CHOH(a) → HCO(a) + H(a) on CoSi(100)-Co/Si by r2SCAN+rVV10//rev-vdW-DF2 (remark: the same calculation in rev-vdW-DF2 missed its lab check; the slab's lower magnetic state isn't used) → activation barrier relative to the adsorbed reactant 0.61 eV
decomposition of adsorbed Ti(CH₃)Cl to adsorbed TiCl and adsorbed CH₃ on N/Ti-terminated TiN(100) by rev-vdW-DF2 (remark: this method missed its lab check) → activation barrier relative to the adsorbed reactant 1.66 eV
the reaction PtCl2(CO)* → PtCl(CO)* + Cl* on Si-terminated PtSi(011) (axes b < a < c) by rev-vdW-DF2 (remark: this method missed its lab check; the saddle is mainly another motion than the bond's breaking; further bonds break past the saddle) → activation barrier relative to the adsorbed reactant 0.01 eV
CHCHCHCC(ads) → CHCHCH(ads) + C2(ads) on CoSi₂(111) with Si termination by rev-vdW-DF2 (remark: this method missed its lab check) → activation barrier relative to the adsorbed reactant 1.18 eV
reaction Ni(NO)* → Ni* + NO* on Si-terminated NiSi₂(111) by RPBE//rev-vdW-DF2 → activation barrier relative to the adsorbed reactant 0.79 eV
reaction Ta((CH3)3CN)(N(CH3)2)3(NH)* → Ta((CH3)3CN)(N(CH3)2)3* + NH* on N-terminated ε-TaN(10-11) by rev-vdW-DF2 (remark: this method missed its lab check; the saddle has no imaginary mode on a rigid slab; the barrier may be too low, as DFT didn't follow the whole path) → activation barrier relative to the adsorbed reactant 0.21 eV
reaction Al(EtCp)Cl* → Al(EtCp)* + Cl* on Al/Co-terminated CoAl(110) by r2SCAN+rVV10//rev-vdW-DF2 (remark: the same calculation in rev-vdW-DF2 missed its lab check; the barrier may be too low, as DFT didn't follow the whole path; the slab's lower magnetic state isn't used) → activation barrier relative to the adsorbed reactant 0.94 eV
the reaction HCOOH* → HCOO* + H* on Mo(111) by r2SCAN+rVV10//rev-vdW-DF2 (remark: the same calculation in rev-vdW-DF2 missed its lab check) → activation barrier relative to the adsorbed reactant 0.52 eV, apparent activation barrier, referenced to the gas-phase reactant -1.45 eV